When Bi2SbSe5 (#12) is calculated with r2SCAN, the cell volume per atom is 32.0 Å3/atom.